Simulation summary

Crystal & Symmetry & System & measured & Method & Calculated band-gap energy [eV] \\
\hline
orthorhombic SnGe8Pb3 & Pmm2 & at 1.5 GPa & - & DFT-HSE06 & 0.0 \\
gallium(III) antimonide & - & - & band gap = 0.7 eV (ZnS type, 298 K) & SOGGA & 0.2 \\
triclinic SICl & P1 & lattice fixed to that of SeICl & - & evGW0@r²SCAN & 3.4 \\
monoclinic NiAuBi3 & P21/m & +6.75% shear, axes [010] and [001] & - & DFT-HSE06 & 0.0 \\
trigonal CsRbSF6 & P3m1 & - & - & DFT-HSE06 & 5.7 \\
trigonal Ga2BP3 & P3m1 & -1.2% uniaxial deformation along [0001] & - & DFT-HSE06 & 1.6 \\
rock-salt YSb & Fm-3m & - & - & HSE12s & 0.0 \\
monoclinic Be4SO3 & Cm & - & - & DFT-r2SCAN & 3.2 \\